Simulation summary

Formula, System, Method, Remark, Result
α-quartz SiO₂(0001) with a geminal silanol density of 9.7 nm⁻², "etch step (*O)2SiF2 + HCl(g) + H2O(g) → (*O)SiClF2 + *OH + H2O(g) (HCl breaking the Si-O back bond, with H2O as the proton's relay), lateral cell size: 1.44 nm²", r²SCAN+rVV10, -, zero-point correction to the reaction energy (from the separated reactants to the separated products) 0.13 eV
unfunctionalized a-HfO₂, "reaction Hf(NMe2)4 → Hf(NMe2)3* + NMe2* (dissociative adsorption), computational cell spanning 1.19 nm^2", r²SCAN+rVV10, one patch of a glass that a learned potential made, zero-point correction to the reaction energy (from the separated reactants to the product) 0.00 eV
(0001) surface of ruthenium carrying 4.0 Br per nm² on the terrace, "etch step *RuBr + *Br → RuBr2(g) (the Ru is an adatom, and takes Br from the terrace), in-plane supercell area: 1.01 nm2", r²SCAN+rVV10, the open-shell product is less sure, zero-point correction to the reaction energy (to the separated products) -0.03 eV
"GaN(0001), with three Cl for every four top Ga atoms", "etch step *GaCl2 + *N + HF(g) + HF(g) → *GaCl2-F + *N-H + HF(g) (HF splitting its H-F bond over GaCl2 and N, with a second HF as the proton's relay), in-plane supercell area: 1.05 nm2", r²SCAN+rVV10, other bonds change too; the polar slab has an unscreened field; the product isn't quite the equation's, zero-point correction to the reaction energy (from the separated reactants to the separated products) 0.13 eV
ZrO₂ with an amorphous structure, "reaction Zr-O + HCl → Zr-Cl + H-O of one molecule with one Zr-O bond, at one 1.94 Å bond selected for low transition-state and product energies, attacked Zr coordinated by 6 O, leaving O by 2 Zr, Zr–O–Zr angle 150°", r²SCAN+rVV10, a learned potential made the glass; other bonds change too; the molecule falls apart with no barrier; includes a lasting rearrangement of the glass, zero-point correction to the reaction energy (from the free gas and the empty glass) 0.17 eV
"IrO₂ (110) surface, no adsorbates", "etch step ClF3(g) → ClF (near the surface, with no covalent bond to it) + 2 F (each on 1 Ir) (ClF3 breaking its Cl-F bond), in-plane supercell area: 1.20 nm2", r²SCAN+rVV10, a structure isn't fully relaxed, zero-point correction to the reaction energy (from the separated reactants to the product) 0.03 eV
Si₀.₅Ge₀.₅(100)-(2×1) with one H per dimer atom, "etch step (*Ge)SiH3 + H(g) → *Ge• + SiH4(g) (H• breaking the last Si-Ge back bond, from the Si side; once the site has reacted with 2 H2), Si site, starting bonds (Å): H 1.48, H 1.48, H 1.49, Ge 2.39, cell 1.22 nm²", r²SCAN+rVV10, one random arrangement of the alloy, zero-point correction to the reaction energy (from the separated reactants to the separated products) 0.15 eV
clean W(110), "reaction W(CO)6 → W(CO)5* + CO* (dissociative adsorption), 1.13 nm² simulation cell", r²SCAN+rVV10, -, zero-point correction to the reaction energy (from the separated reactants to the product) -0.10 eV
adsorbate-free Si(001)-(2×1) strained biaxially by −1.5% in the surface plane, "reaction Si2H6(g) → SiH3* + SiH3* (dissociative adsorption; the two halves go to facing atoms of two dimer rows) at whichever two nearby dimer atoms give the lowest path (bare Si and bare Si), 2.29 nm² simulation cell", r²SCAN+rVV10, "a state with two lone dangling bonds may have a lower, spin-polarized form", zero-point correction to the reaction energy (from the separated reactants to the product) 0.06 eV
amorphous Si3N4, "reaction Si-N + HCl → Si-Cl + H-N of one molecule with one Si-N bond, at one 1.65 Å bond picked for a low transition state, with the attacked Si bonded to 4 N, and the leaving N to 3 Si at angles of 118° and 132° to the bond", r²SCAN+rVV10, a learned potential made the glass; the molecule falls apart with no barrier; the attacked bond doesn't fully break, zero-point correction to the reaction energy (from the free gas and the empty glass) 0.20 eV
amorphous InGaZnO₄ with an unpassivated surface, "etch step *Zn + *OH + HF(g) → *Zn-F + H2O(g) (HF turning OH into H2O, with its F going to Zn; once the site has reacted with 1 HF), in-plane supercell area: 1.16 nm2", r²SCAN+rVV10, one patch of a glass that a learned potential made; other bonds change too, zero-point correction to the reaction energy (from the separated reactants to the separated products) 0.01 eV
adsorbate-free Si(001)-(2×1) strained biaxially by +3.0% in the surface plane, "reaction Ga (second layer) + Si (top layer) → Ga (top layer) + Si (second layer) (direct exchange between the top two layers; the two bonded atoms swap places directly, with no adatom or vacancy to help), 2.51 nm² simulation cell", r²SCAN+rVV10, a bare dimer is flat rather than buckled in some state; on this stretched face a flat dimer may be lower; other bonds change too, zero-point correction to the reaction energy 0.01 eV
fluorinated α-Al₂O₃(0001) with 15.3 F/nm², "ligand transfer F* + AlCl(CH3)2 → Cl* + AlF(CH3)2, which hands Cl to a top Al atom (originally bonded to 3 O and 3 F; already with 2 Cl in place of as many F), in-plane supercell area: 1.37 nm2", r²SCAN+rVV10, a surface atom is also pulled from its site; the product has a lower form, zero-point correction to the reaction energy (from the separated reactants to the separated products) -0.04 eV
H:GaP(001)-2×2, "reaction H(g) + H* → H2(g) (abstraction by a radical) at a surface P atom, each dimer carrying one hydrogen atom, supercell area 1.18 nm²", r²SCAN+rVV10, -, zero-point correction to the reaction energy (from the separated reactants to the separated products) 0.04 eV
Ge(111):H, "reaction SiH3(g) + H* → SiH4(g) (abstraction by a radical) at a surface Ge atom, 1.25 nm² simulation cell", r²SCAN+rVV10, -, zero-point correction to the reaction energy (from the separated reactants to the separated products) 0.07 eV
"bilayer-stepped 4H-SiC(0001), otherwise H-saturated", "reaction Br* + H* → HBr(g) (recombinative desorption) at two neighbouring atoms of a step's edge (C-Br and C-H), 2.62 nm² simulation cell", r²SCAN+rVV10, -, zero-point correction to the reaction energy (to the separated products) -0.18 eV